{"compound": "W", "space_group": "Pm3̄n", "system": "Be dissolved", "method": "PBEsol on r²SCAN geometries", "remark": "the same calculation in r2SCAN missed its lab check", "equilibrium activation enthalpy of interstitial diffusion, with its most stable site as the zero of energy [eV]": 2.95}
{"compound": "TiB₂", "space_group": "P6/mmm", "system": "Os dissolved, element-rich limits at μ_i = μ_i(pure element) or where a vacancy formation energy reaches zero, other compounds neglected", "method": "PBEsol on r²SCAN geometries", "remark": "not checked against measurements; may not be converged with the cell's size; this route is in doubt", "equilibrium interstitial diffusion activation energy Q in the Ti-rich limit, measured from its lowest-energy site [eV]": 8.39, "equilibrium interstitial diffusion activation energy Q in the B-rich limit, measured from its lowest-energy site [eV]": 11.78}